Calculated properties

LDA predicts that the (110) surface of Al2MnNi in P4/mmm (7.8 Å slab) has a work function Φ of 4.87 eV.
r²SCAN gives a 2D form of NbSe4W a work function Φ of 5.50 eV.
PW91 predicts that the (110) surface of ordered Hf0.5Zr0.5N in P4/mmm (9.0 Å slab) has a work function Φ of 2.14 eV.
GGA-PBEsol gives the (100) surface of Bi2Pt in I4/mmm (6.8 Å slab) a work function Φ of 4.38 eV.
rev-vdW-DF2 predicts that a sheet of Hf2S2SeTe in Pm (2 layers) (remark: doubtful) has a work function Φ of 5.16 eV.
GGA-PBE gives the (010) surface of GeMoSi5W2 in Cm (6.9 Å slab) a work function Φ of 4.31 eV.
revPBE gives the (100) surface of NiSi2Zr in Pmn2_1 (7.7 Å slab) a work function Φ of 3.91 eV.
GGA-PBEsol predicts that the (010) surface of orthorhombic GePd (7.1 Å slab) has a work function Φ of 4.59 eV.